Calculations on BaPdIn (space group P-62m) with SevenNet-0 (machine-learned potential) (remark: without LO-TO splitting) yield a top zone-centre optical mode of 108 cm⁻¹.
Calculations on orthorhombic AlO₈ScTa₂ (space group Cmmm) with MACE-MPA-0 (machine-learned potential) (remark: without LO-TO splitting) yield a top zone-centre optical mode of 784 cm⁻¹.
Calculations on rhombohedral Rh₄ScZnZr₂ (space group R3̄m) with PET-MAD-S 1.6 (machine-learned potential) (remark: without LO-TO splitting) yield a top zone-centre optical mode of 262 cm⁻¹.
Calculations on rhombohedral Co₂LaRu (space group R3m) with DFT-PBEsol (remark: without LO-TO splitting) yield a top zone-centre optical mode of 256 cm⁻¹.
Calculations on tetragonal CaCu₂La₂O₆ (space group I4/mmm) with MACE-MPA-0 (machine-learned potential) (remark: without LO-TO splitting) yield a top zone-centre optical mode of 600 cm⁻¹.
Calculations on RuIr3Co (space group C2/m) with DFT-PBEsol (remark: without LO-TO splitting) yield a top zone-centre optical mode of 274 cm⁻¹.
With DFT-PBEsol, we obtain for AgCu9 (space group Pmmm) (remark: without LO-TO splitting) a top zone-centre optical mode of 249 cm⁻¹.
With SevenNet-l3i5 (machine-learned potential), we obtain for tetragonal Pd₂TiZr (space group P4/mmm) (remark: without LO-TO splitting) a top zone-centre optical mode of 231 cm⁻¹.
With PET-MAD-S 1.6 (machine-learned potential), we obtain for trigonal Ag₂Mg₆Rh (space group P3̄m1) (remark: without LO-TO splitting) a top zone-centre optical mode of 308 cm⁻¹.
Calculations on orthorhombic AlRuZr (space group Cmcm) with DFT-PBEsol (remark: without LO-TO splitting) yield a top zone-centre optical mode of 422 cm⁻¹.
Calculations on monoclinic In₉Rh₂ (space group P2₁/c) with PET-OMAD-S (machine-learned potential) (remark: without LO-TO splitting) yield a top zone-centre optical mode of 218 cm⁻¹.
With DFT-PBEsol, we obtain for rhombohedral C₄HfMoZr₂ (space group R3m) (remark: without LO-TO splitting) a top zone-centre optical mode of 674 cm⁻¹.
Calculations on tetragonal CrIr₅V₄ (space group P4/mmm) with DFT-PBEsol (remark: without LO-TO splitting) yield a top zone-centre optical mode of 301 cm⁻¹.
Calculations on CaCuBi (space group P-62m) with PET-MAD-S 1.6 (machine-learned potential) (remark: without LO-TO splitting) yield a top zone-centre optical mode of 255 cm⁻¹.
With DFT-PBEsol, we obtain for Mg2PtPd3 (space group Cmmm) (remark: without LO-TO splitting) a top zone-centre optical mode of 297 cm⁻¹.
Calculations on hexagonal ScTi₂Zn₆ (space group P6/mmm) with DFT-PBEsol (remark: without LO-TO splitting) yield a top zone-centre optical mode of 263 cm⁻¹.
With SevenNet-0+D3(BJ) (machine-learned potential), we obtain for monoclinic PtS₁₀Sn₄ (space group C2/m) (remark: without LO-TO splitting) a top zone-centre optical mode of 324 cm⁻¹.
With DFT-PBEsol, we obtain for trigonal AsCNbTi (space group P3̄m1) (remark: without LO-TO splitting) a top zone-centre optical mode of 640 cm⁻¹.
Calculations on LiTlZnSe2 (space group C2/m) with MACE-MPA-0 (machine-learned potential) (remark: without LO-TO splitting) yield a top zone-centre optical mode of 353 cm⁻¹.
With DFT-PBEsol, we obtain for tetragonal MoRh₂Ti₃ (space group P4/mmm) (remark: without LO-TO splitting) a top zone-centre optical mode of 306 cm⁻¹.
With MACE-MPA-0 (machine-learned potential), we obtain for monoclinic MnSn₂Te₄ (space group C2/m) (remark: without LO-TO splitting) a top zone-centre optical mode of 161 cm⁻¹.
With rVV10, we obtain for trigonal BrPoSb (space group P3m1) (remark: without LO-TO splitting) a top zone-centre optical mode of 159 cm⁻¹.
Calculations on Au2AgIn2 (space group Pmmn) with DFT (r2SCAN) (remark: without LO-TO splitting) yield a top zone-centre optical mode of 160 cm⁻¹.
Calculations on hexagonal GeMnPt (space group P6̄m2) with DFT-PBEsol (remark: without LO-TO splitting) yield a top zone-centre optical mode of 243 cm⁻¹.